Simulation summary

| formula | symmetry | theory | result |
|---|---|---|---|
| CoFeYSi2 | No. 119 | r²SCAN | average Bader charge of Y 1.73 e; average Bader charge of Fe -0.50 e; average Bader charge of Co -0.68 e; average Bader charge of Si -0.28 e |
| Mg2IrIn | I-4m2 | r²SCAN | average Bader charge of Mg 1.56 e; average Bader charge of Ir -2.61 e; average Bader charge of In -0.52 e |
| NiSc5 | No. 12 | r²SCAN | average Bader charge of Ni -2.58 e |
| Zn2RhNi | No. 123 | r²SCAN | average Bader charge of Ni -0.13 e; average Bader charge of Rh -0.59 e; average Bader charge of Zn 0.36 e |
| BiAu2Sr2Sb | No. 187 | r²SCAN+rVV10 | average Bader charge of Sr 1.46 e; average Bader charge of Au -0.89 e; average Bader charge of Bi -0.53 e; average Bader charge of Sb -0.61 e |
| Cr5O8 | No. 12 | r²SCAN+U | average Bader charge of Cr 1.89 e; average Bader charge of O -1.18 e |
| Cs2OHBr | No. 11 | r²SCAN+rVV10 | average Bader charge of Cs 0.83 e; average Bader charge of O -1.33 e; average Bader charge of H 0.49 e; average Bader charge of Br -0.83 e |
| Rb2KYF6 | Fm-3m | r²SCAN | average Bader charge of Rb 0.92 e; average Bader charge of K 0.88 e; average Bader charge of Y 2.35 e; average Bader charge of F -0.85 e |
| IrTlCl6 | No. 166 | r²SCAN+rVV10 | average Bader charge of Tl 1.25 e; average Bader charge of Ir 1.10 e; average Bader charge of Cl -0.39 e |
| Cs3Ti2Cl9 | P63/mmc | r²SCAN+U+rVV10 | average Bader charge of Cs 0.88 e; average Bader charge of Ti 1.90 e; average Bader charge of Cl -0.72 e |
| La2PdPtAl2 | Pmc21 | r²SCAN | average Bader charge of La 1.38 e; average Bader charge of Pd -1.99 e; average Bader charge of Pt -2.74 e; average Bader charge of Al 0.98 e |
| Zn3Rh2Ni2 | No. 12 | r²SCAN | average Bader charge of Ni -0.07 e; average Bader charge of Rh -0.49 e; average Bader charge of Zn 0.37 e |